## tetragonal ordered CuGa0.5Al0.5S2 [I-4]
r²SCAN results
ρ: 3.96 g cm⁻³
energy relative to the most stable decomposition products: 1 meV per atom
cohesive energy E_c: 4.09 eV/atom

## monoclinic CsRuS2 [C2/c]
r²SCAN results
ρ: 4.21 g cm⁻³
energy relative to the most stable decomposition products: 30 meV per atom
cohesive energy E_c: 4.05 eV/atom

## tetragonal Zr4TaN4 [I4/m]
r²SCAN results
ρ: 8.58 g cm⁻³
energy relative to the most stable decomposition products: 73 meV per atom
cohesive energy E_c: 7.21 eV/atom
DOS at E_F: 0.28 per eV per atom

## hexagonal Nb36PdGa17C18 [P-6m2]
r²SCAN results
ρ: 7.73 g cm⁻³
energy relative to the most stable decomposition products: 12 meV per atom
cohesive energy E_c: 6.44 eV/atom
DOS at E_F: 0.43 per eV per atom